Computed values

CSi5 in P3m1 / r2SCAN (remark: doubtful: it includes the strain energy of another functional's geometry) / formation energy: 0.27 eV per atom